Calculated properties

r²SCAN run on NiZnGe2O6 [C2/c] finished: net moment = 0.20 μB per atom
r²SCAN run on RbMgFeF6 [Imma] finished: net moment = 0.00 μB per atom